According to PBEsol, Cu1 Ga1 La1 Ni1 (space group R3m, no. 160) has a bulk modulus K of 88 GPa.
At the PBEsol level, Ag1 Cu1 La1 (space group P4/nmm, no. 129) (same cell size and shape as MgLaCu) shows a DOS near EF (about ±0.2 eV) of 0.909 states/eV per atom, a polarization-averaged intraband plasma energy of 4.114 eV, a ħω_p,ab of 4.540 eV, an ωp ∥ c of 3.093 eV, a direction-averaged resistivity scaling figure of merit (ρ0λ) of 12.60 10⁻¹⁶ Ω m² and a basal-plane ρλ of 10.41 10⁻¹⁶ Ω m².
According to r2SCAN, Sr2CaLaIr (space group P4/mmm) has a DOS near EF (about ±0.2 eV) of 0.697 states/eV per atom, a polarization-averaged intraband plasma energy of 2.816 eV, a ħω_p,ab of 2.851 eV, an ωp ∥ c of 2.747 eV, a direction-averaged resistivity scaling figure of merit (ρ0λ) of 28.08 10⁻¹⁶ Ω m² and a basal-plane ρλ of 26.92 10⁻¹⁶ Ω m².
At the HSE06 level, Ag2ZnSiS3Se (space group Cm) (remark: without LO-TO splitting) shows an ω_max(Γ) of 508 cm-1.
At the PBEsol level, YNiHgGe2 (space group I-4m2) (+0.75% biaxial strain in the (001) plane) (remark: without LO-TO splitting) shows an ω_max(Γ) of 277 cm-1.
According to HSE06, RbLi2InBr5Cl (space group P1) (at 1 GPa) has a theoretical Eg of 4.3 eV.
According to r2SCAN+D3(BJ), Pt2 S3 Se2 Ta1 Te1 (space group Cm, no. 8) has a cell volume per atom of 22 Å3/atom.
According to PBEsol, NbVW (space group P4/nmm) (remark: without LO-TO splitting) has an ω_max(Γ) of 295 cm-1.
According to BEEF-vdW, Ge12 Pb1 Si3 (space group P3m1, no. 156) has a ΔHf of 0.1 eV/atom.
At the MS1 level, CuF₃ (copper(III) fluoride) (space group P6₃22, no. 182) shows a cell volume per atom of 11 Å3/atom.
According to MACE-MPA-0 (machine-learned potential), Cu1 Mg1 Pd1 Sc1 (space group F-43m, no. 216) has a cell volume per atom of 17 Å3/atom.
At the WC level, Si5 Sn1 (space group I-4m2, no. 119) (remark: without LO-TO splitting) shows an ω_max(Γ) of 484 cm-1.
According to PBEsol, CsScS2 (space group P63/mmc) has a cell volume per atom of 25 Å3/atom.
According to r2SCAN+D3(BJ), ordered CdCl₁.₅Br₀.₅ (space group Pmm2, no. 25) has a lowest zone-centre optic mode frequency (negative when imaginary) of 42.46 cm-1.
At the r2SCAN level, Li₂SnO₃ (lithium stannate) (space group Cmmm, no. 65) shows a lowest zone-centre optic mode frequency (negative when imaginary) of 243.2 cm-1.
According to PET-OMat-S (machine-learned potential), SnGe4 (space group R3m) (+1.6% uniaxial strain along [0001], other dimensions held) (remark: without LO-TO splitting) has an ω_max(Γ) of 257 cm-1.
At the MACE-MPA-0 (machine-learned potential) level, Ag1 O4 Sb1 Zn1 (space group I-4, no. 82) shows a cell volume per atom of 18 Å3/atom.
At the r2SCAN level, ScCo3C (space group Pm-3m) shows a ΔHf of -0.2 eV/atom.
According to PBEsol, B2 Ba1 Mg1 O6 Sr1 (space group Cm, no. 8) has a cell volume per atom of 12 Å3/atom.
According to HSE06, MgO (magnesium oxide) (space group P6₃/m, no. 176) has a theoretical smallest direct gap of 4.982 eV. In the lab, MgO (Fm-3m) shows a band gap of 8.0 eV (probably optical gap).
According to HSE06, SrCaAg2 (space group P4/mmm) (remark: doubtful: the k-mesh, or the interpolation on it, may be too coarse) has a mean Fermi velocity ⟨vF⟩ of 5.533 10⁵ m/s.
At the r2SCAN level, Ga1 S2 Sb1 (space group P2/c, no. 13) shows a mass density of 4.861 g/cm3, a mean nearest-neighbour distance of 2.490 Å, a lattice constant a of 8.322 Å, a cell parameter along the b axis of 3.525 Å, a c-axis length of 6.133 Å and a conventional unit-cell parameter β of 103.9 °.
At the OFR2 level, Hg1 Te3 Zn2 (space group I2₁2₁2₁, no. 24) shows a ΔHf of -0.3 eV/atom.
According to PBEsol, Cu2 Ge1 S2 Te1 (space group Imm2, no. 44) (uniaxial strain ∥ [010]: +2%) (remark: doubtful: the gap is so narrow that the bands may be crossed or inverted) has a theoretical Eg of 0.1 eV.
According to MACE-MPA-0 (machine-learned potential), Ba3Sc2ZrS9 (space group P-3m1) has a cell volume per atom of 26 Å3/atom.
According to HSE06, Ga6P2As3Sb (space group P-4m2) (+2% biaxial strain in the (001) plane) (remark: without LO-TO splitting) has an ω_max(Γ) of 352 cm-1.
At the r2SCAN level, FeNi5 (space group P-6m2) shows a DOS near EF (about ±0.2 eV) of 1.042 states/eV per atom, a spin polarization ratio near the Fermi energy of -72.88 % and a max. atomic spin moment ms of 2.832 μB.
According to CAM-B3LYP, Ag2 C3 Cu1 N3 S2 Se1 (space group Cm, no. 8) has a theoretical Eg of 5.9 eV.
At the PBEsol level, Al4 Ti1 (space group I4/mmm, no. 139) (remark: without LO-TO splitting) shows an ω_max(Γ) of 305 cm-1.
According to SevenNet-0 (machine-learned potential), Bi1 Nb2 O8 Sb1 (space group I-4, no. 82) (remark: doubtful: the cell and its end members may not have kept one structure) has a ΔH_mix relative to BiNbO₄ (I41/a) and SbNbO₄ (I41/a) of 0.060 meV atom⁻¹.
According to HSE06+D3, C3IN (space group P21/m) has a mass density of 2.542 g/cm3, a mean nearest-neighbour distance of 1.343 Å, a lattice constant a of 5.606 Å, a cell parameter along the b axis of 6.870 Å, a c-axis length of 6.018 Å and a conventional unit-cell parameter β of 94.21 °.
At the MS-B86bl level, F5 Se2 Si1 (space group C2/m, no. 12) shows a DOS near EF (about ±0.4 eV) of 0.129 states/eV per atom.